Simulation summary

At the r²SCAN-D4/SMD//B3LYP-D4 with 12 explicit outer waters level, the aqueous equilibrium [Sb(OH)5(H2O)] ⇌ [Sb(OH)6]⁻ + H⁺ (remark: the same calculation in ωB97M-V/SMD missed its lab check; the method's mean absolute error on like measurements is 2.6 log units) shows a −log Ka at 25 °C of 2.7.
At the LC-ωPBE-D3(BJ)/SMD//B3LYP-D4 with no outer waters and a literature proton hydration energy level, the ionization of neutral Ti(H3SiO4)(OH)3(H2O)2 in water yielding the TiO(H3SiO4)(OH)2⁻ anion, H⁺ and 2 H2O (ligand, in any protonation state: silicate) (remark: the same calculation in ωB97M-V/SMD missed its lab check; the method's mean absolute error on like measurements is 4.1 log units) shows a −log Ka at 25 °C of 3.2.
According to ωB97M-V/C-PCM//B3LYP-D4 with no outer waters and a literature proton hydration energy, the aqueous equilibrium [Cu(NH3)(H2O)4]²⁺ ⇌ [Cu(NH3)(OH)(H2O)3]⁺ + H⁺ (remark: the same calculation in ωB97M-V/SMD missed its lab check) has a −log Ka at 25 °C of 1.9.
According to r²SCAN-D4/SMD//B3LYP-D4 with no outer waters and a literature proton hydration energy, the aqueous equilibrium [TiO(OH)3]⁻ + H2O ⇌ [TiO(OH)4]²⁻ + H⁺ (remark: the same calculation in ωB97M-V/SMD missed its lab check; the method's mean absolute error on like measurements is 4.0 log units) has a −log Ka at 25 °C of 19.3.
At the r²SCAN-D4/SMD//B3LYP-D4 with no outer waters and a literature proton hydration energy level, the aqueous equilibrium [ZnCl3(H2O)]⁻ ⇌ [ZnCl3(OH)]²⁻ + H⁺ (remark: the same calculation in ωB97M-V/SMD missed its lab check; the method's mean absolute error on like measurements is 4.0 log units) shows a −log Ka at 25 °C of 12.6.
According to ωB97M-V/C-PCM//B3LYP-D4 with no outer waters and a literature proton hydration energy, the equilibrium [MoO3(C2H3O2)]⁻(aq) + H2O ⇌ [MoO3(C2H3O2)(OH)]²⁻(aq) + H⁺(aq) (ligand, in any protonation state: acetate) (remark: the same calculation in ωB97M-V/SMD missed its lab check) has a −log Ka at 25 °C of 12.4.
At the r²SCAN-D4/SMD//B3LYP-D4 with no outer waters and a literature proton hydration energy level, the ionization of HCO3⁻ to its conjugate base CO3²⁻ and H⁺ in aqueous solution (ligand, in any protonation state: carbonate) (remark: the same calculation in ωB97M-V/SMD missed its lab check; the method's mean absolute error on like measurements is 3.4 log units) shows a −log Ka at 25 °C of 19.8.
At the ωB97M-V/SMD//B3LYP-D4 with 12 explicit outer waters level, the acid dissociation [RuO2(OH)(H2O)2]⁺ ⇌ [RuO(OH)4] + H⁺ in water (remark: this method missed its lab check; the method's mean absolute error on like measurements is 1.6 log units; a closed shell was kept, though an open one is lower; a structure keeps a stray imaginary mode) shows a −log Ka at 25 °C of 0.5 and a standard Gibbs energy of reaction (ΔrG°) at 25 °C of 2.9 kJ/mol.
According to LC-ωPBE-D3(BJ)/SMD//B3LYP-D4 with no outer waters and a literature proton hydration energy, the aqueous equilibrium N2H5⁺ ⇌ N2H4 + H⁺ (ligand, in any protonation state: hydrazine) (remark: the same calculation in ωB97M-V/SMD missed its lab check; the method's mean absolute error on like measurements is 3.8 log units) has a −log Ka at 25 °C of 8.4.
According to ωB97M-V/SMD//B3LYP-D4 with 12 explicit outer waters, the dissociation of [WO(OH)4(H2O)]⁻ into [WO(OH)5]²⁻ and H⁺ in water (remark: this method missed its lab check; the method's mean absolute error on like measurements is 1.6 log units) has a −log Ka at 25 °C of 10.9 and a standard Gibbs energy of reaction (ΔrG°) at 25 °C of 62.1 kJ/mol.
At the PBE0-D3(BJ)/SMD//B3LYP-D4 with 12 explicit outer waters level, the solution-phase equilibrium [VOCl(H2O)4]⁺ ⇄ [VOCl(OH)(H2O)2] + H⁺ + H2O (solvent: water) (remark: the same calculation in ωB97M-V/SMD missed its lab check; the method's mean absolute error on like measurements is 2.2 log units) shows a −log Ka at 25 °C of -0.4.
At the r²SCAN-D4/SMD//B3LYP-D4 with no outer waters and a literature proton hydration energy level, the aqueous equilibrium [Cu(C3H3O4)(H2O)4]⁺ ⇌ [Cu(C3H2O4)(H2O)3] + H2O + H⁺ (ligand, in any protonation state: malonate) (remark: the same calculation in ωB97M-V/SMD missed its lab check; the method's mean absolute error on like measurements is 4.0 log units) shows a −log Ka at 25 °C of -2.7.
According to r²SCAN-D4/SMD//B3LYP-D4 with 12 explicit outer waters, the deprotonation of [Sn(OH)2(H2O)] to [Sn(OH)3]⁻ and H⁺ in aqueous solution (remark: the same calculation in ωB97M-V/SMD missed its lab check; the method's mean absolute error on like measurements is 2.6 log units) has a −log Ka at 25 °C of 4.9.
At the ωB97M-V/SMD//B3LYP-D4 with 12 explicit outer waters level, the acid dissociation [Zn(H3SiO4)(H2O)5]⁺ ⇌ [Zn(H3SiO4)(OH)(H2O)4] + H⁺ in water (ligand, in any protonation state: silicate) (remark: this method missed its lab check; the method's mean absolute error on like measurements is 1.6 log units) shows a −log Ka at 25 °C of 8.4 and a standard Gibbs energy of reaction (ΔrG°) at 25 °C of 48.2 kJ/mol.
According to PBE0-D3(BJ)/SMD//B3LYP-D4 with no outer waters and a literature proton hydration energy, the acid–base equilibrium [Al(HO2)(H2O)5]²⁺ ⇌ H⁺ + [Al(HO2)(OH)(H2O)4]⁺ in aqueous medium (ligand, in any protonation state: peroxide) (remark: the same calculation in ωB97M-V/SMD missed its lab check; the method's mean absolute error on like measurements is 4.1 log units) has a −log Ka at 25 °C of 1.8.
According to ωB97M-V/SMD//B3LYP-D4 with no outer waters and a literature proton hydration energy, the acid–base equilibrium [Sn(OH)2(H2O)4]²⁺ ⇌ H⁺ + [Sn(OH)3(H2O)3]⁺ in aqueous medium (remark: this method missed its lab check; the method's mean absolute error on like measurements is 4.1 log units) has a −log Ka at 25 °C of -7.3 and a standard Gibbs energy of reaction (ΔrG°) at 25 °C of -41.7 kJ/mol.